DFT results

formula, space group, case, theory, result
MgHgO2, R-3m, at 8 GPa, MS0, "calculated direct gap E_g,dir 2.571 eV"
ZrPtIn, "F-43m, No. 216", -, PET-OMAD-S (machine-learned potential), formation enthalpy -0.76 eV/atom
PtTeCl2, P21/m, -, r2SCAN+rVV10, formation enthalpy -0.63 eV/atom
Pt4Si3Ge, Pm, -, DFT (r2SCAN), N(E) within ~0.2 eV of E_F 0.223 states/eV per atom